First-principles data

## clean α-Al2O3(1-102) surface, C atom (bonded to 2 O and C, and to O of the surface) of intact adsorbed acetic acid, areal coverage of 0.82 per square nanometer
HSE06 ΔSCF on r2SCAN+rVV10 geometries results
remark: at best metastable, as a reacted form is lower
C 1s core-level binding energy (CLBE, from the surface's pre-adsorption vacuum level, aligned to one measured peak): 295.13 eV

## hydroxylated monoclinic HfO2(-111), with 2.3 terminal OH and 2.3 bridging OH per nm², C atom (in a molecule with no bond to the surface; bonded to H, 2 C and Ru; one of 8 alike) of intact adsorbed Ru(EtCp)2, coverage 0.76 per nm²
r2SCAN ΔSCF on r2SCAN+rVV10 geometries results
remark: its lab check passed, but had no case like this
C 1s core-level binding energy (CLBE, from the surface's pre-adsorption vacuum level, aligned to one measured peak): 289.54 eV